crystal  space group  functional  remark  magnetic moment [μB per atom]
SrMgP2Se6  #7  r²SCAN+rVV10  -  0.0
Ni3Mn2O6  #5  r²SCAN+U  -  0.5
SnIrO4  #109  DFT-r2SCAN  the magnetic order is undecided  0.2
TcMnSb  #8  DFT-r2SCAN  -  0.0
MgOsSi  #62  DFT-r2SCAN  -  0.0
LiCa2AuP2  #187  r²SCAN+rVV10  -  0.0
WPt  #123  DFT-PBE  -  0.0
La2Pd2O5  #84  DFT-PBE  -  0.0
MgMnS2  #17  DFT-r2SCAN  -  0.0
SrMg3Pt3Sn2  Cmcm  DFT-PBE  -  0.0
Ba2TiO3  #71  DFT-r2SCAN  the magnetic order is undecided  0.0
CoO(OH)  #160  r²SCAN+rVV10  -  0.0